At the GFN1-xTB (tight binding) level, Ni₂CoPtSi₄ in Pm (-1.6% uniaxial deformation along [010]) (remark: doubtful: it relaxed to a cell whose proportions differ from the given one's by over 8%) shows a strain energy of 0.804 meV atom⁻¹ and a stress along the uniaxial loading direction (positive for tension) of -1.280 GPa.
At the DFT-LDA level, GeSiO4 in I-4 (+0.75% biaxial strain in the (001) plane) shows an atomic volume of 15.0 Å³/atom.
At the DFT (PBEsol) level, Zr₂NbN₃ in P-3m1 shows a ρ0 × λ (∥ c) of 8.093 10⁻¹⁶ Ω m².
At the PBE+D3(BJ) level, SbVSe₄ in P-6m2 (biaxial ε∥ = -2%, (0001) plane) shows a magnetic moment per atom of 0.15 Bohr magnetons per atom.
According to DFT (PBEsol), WAl3 in I4/mmm has a D_calc of 7.348 g/cm^3, a mean NN distance of 2.697 Å, a unit-cell edge length a of 3.815 Å, a c-axis lattice parameter of 8.223 Å and an average W-site bond length (12 nearest neighbors) of 2.769 Å.
According to MACE-MPA-0 (machine-learned potential), TiPt2Pd in P4mm has a ΔEf of -0.50 eV per atom.
At the SevenNet-0 (machine-learned potential) level, shandite-type Pb₂Rh₃S₂ shows an atomic volume of 19.7 Å³/atom.
At the DFT (PBEsol) level, cesium hexachlorotitanate (Cs₂TiCl₆) in Fm-3m shows a lowest zone-center optical phonon frequency (negative if imaginary) of 49.35 cm-1.
According to MACE-MPA-0 (machine-learned potential), YLa₃O₆ in R-3 (biaxial ε∥ = -2%, (0001) plane) has a strain energy of 6.532 meV atom⁻¹ and an average in-plane stress (tensile positive) of -2.983 GPa.
At the DFT (PBE) level, Ga₂AlMn₂ in Cmmm shows a magnetic moment per atom of 1.03 Bohr magnetons per atom.
According to SevenNet-0 (machine-learned potential), SnTiSi₂O₈ in Immm has a K0 of 231 GPa.
According to PBE+D3(BJ), AlGaInAs₃ in P3m1 (+0.75% uniaxial deformation along [11-20]) has a strain energy of 0.177 meV atom⁻¹ and a stress along the uniaxial loading direction (positive for tension) of 0.675 GPa.
According to DFT-LDA, SnSeTe in P-3m1 has a ΔEf of -0.12 eV per atom.
According to MACE-MPA-0 (machine-learned potential), ZnMg₇Ca₄ in Amm2 (biaxial ε∥ = -1%, (001) plane) has an atomic volume of 26.9 Å³/atom.
According to PET-OMat-S (machine-learned potential), a sheet of WSSe (+3% uniaxial strain in its plane, at right angles to a shortest lattice vector, other dimensions held) (remark: without LO-TO splitting) has a highest phonon wavenumber at q = 0 (without LO–TO splitting) of 394 cm-1.
According to rev-vdW-DF2, Al₂PbTe₄ in I422 has a K0 of 29 GPa.
According to GW (G0W0 from PBE), calcium zirconate (CaZrO₃) in P3m1 (+2% (0001) biaxial strain, out-of-plane dimension fixed) has a calculated band gap Eg of 5.25 eV.
At the SevenNet-0 (machine-learned potential) level, RuNb3O8 in R-3 shows an atomic volume of 10.9 Å³/atom.
At the PET-OMat-S (machine-learned potential) level, Pt₂Ti₂S₇Se in Cm shows a K0 of 48 GPa.
According to DFT (PBEsol), Ba2ZrTiO6 in P4/mmm (+2% uniaxial strain along [001], other dimensions held) has a strain energy of 4.678 meV atom⁻¹ and a stress along the uniaxial loading direction (positive for tension) of 5.731 GPa.
As measured, BN (hexagonal, P63/mmc) at ambient pressure has a = 2.507 Å and a density of 2.255 g/cm³ (293 K). At the rev-vdW-DF2 level, h-BN in P63/mmc (at 3 GPa) shows a unit-cell edge length a of 2.503 Å, a c-axis lattice parameter of 6.168 Å, a D_calc of 2.463 g/cm^3, a mean NN distance of 1.445 Å, a shortest N nearest-neighbour distance of 1.445 Å and a maximum first-shell bond length around nitrogen of 1.445 Å.
At the SCAN level, Ni₆ScAsP₃ in P-6 (in the unit cell of ScRh₆AsP₃) shows a density of states N(E) averaged over approximately EF ± 0.4 eV of 0.649 states/eV per atom.
According to r2SCAN meta-GGA, In₂TmLu in Fm-3m has a magnetic moment per atom of 0.38 Bohr magnetons per atom.
According to optB88-vdW, cesium strontium chloride (CsSrCl₃) in Cm (-1.5% uniaxial deformation along [100]) (remark: doubtful) has an electron effective mass m* of 0.40 m0.